Simulation summary

HSE06 gives TlAgLu2Se4 in R-3m, #166 a calculated band gap of 2.13 eV.